Simulation summary

compound & symmetry & functional & formation enthalpy [eV atom⁻¹] \\
\hline
hexagonal NaAlSi & P-6m2, no. 187 & r2SCAN meta-GGA & -0.03 \\